Calculated properties

r2SCAN molecular dynamics gives the recoil ejection of Al from the surface of AlN(10-10), with one OH on each top Al and one H on each top N (kick along the outward normal to the Al atom, which has 4 Al-N bonds to the surface and lies 3.09 Å below the highest atom, 0.93 nm² cell at 0 K, one trajectory after a recoil of 24.74 eV) a net upward shift of the aluminum atom 97.39 fs into the trajectory of 6.54 angstrom and a net upward shift of the aluminum atom 113.34 fs into the trajectory of 7.01 angstrom.